Computed values

An ultrathin sheet of molybdenum niobium vanadium sulfide Mo3NbV2S12 was studied in r2SCAN meta-GGA, where its mixing enthalpy ΔH_mix with respect to MoVS4 and MoNbS4 in the same 2D structure equals 2.247 meV/atom.